DFT results

Q: What does MACE-MPA-0 (machine-learned potential) give for trigonal Hg2AsCl [P3m1] (lattice fixed to that of Cd2AsCl)?
A: The lowest q = 0 optical phonon frequency ν_opt (minus sign if imaginary) is -29.72 cm^-1.

Task: estimate the PET-OMat-S (machine-learned potential) result for cubic NaAg2 [Fd-3m] (pressurized to 2.5 GPa).
Answer: lowest q = 0 optical phonon frequency ν_opt (minus sign if imaginary) 57.67 cm^-1

Task: estimate the PET-OMat-S (machine-learned potential) result for SnSiO4 [Cmmm].
Answer: lowest q = 0 optical phonon frequency ν_opt (minus sign if imaginary) 113.4 cm^-1

Task: estimate the PET-MAD-S 1.6 (machine-learned potential) result for tetragonal ordered Mg0.2Cd0.8Se0.4Te0.6 [I-4m2].
Answer: lowest q = 0 optical phonon frequency ν_opt (minus sign if imaginary) 28.90 cm^-1

Task: estimate the PET-OMat-S (machine-learned potential) result for monoclinic Li4LaNbN4 [P2/m].
Answer: lowest q = 0 optical phonon frequency ν_opt (minus sign if imaginary) -241.9 cm^-1

Experimentally, unstrained SiO2 (α-quartz, P3121) has an electronic permittivity of 2.4.
Q: What does GGA-PBEsol give for quartz (silicon dioxide) [P3221] (uniaxial strain ε = +1% along [0001])?
A: The lowest q = 0 optical phonon frequency ν_opt (minus sign if imaginary) is 119.6 cm^-1 and the average electronic part of the relative permittivity is 2.472.

Task: estimate the GGA-PBEsol result for tetragonal LaNbC2 [P4/mmm] (lattice fixed to that of ScNbC2).
Answer: lowest q = 0 optical phonon frequency ν_opt (minus sign if imaginary) -381.8 cm^-1

Q: What does PBE+D3(BJ) give for hexagonal ordered In0.5Ga0.5S [P-6m2] (lattice fixed to that of InGaSe2)?
A: The lowest q = 0 optical phonon frequency ν_opt (minus sign if imaginary) is 13.61 cm^-1.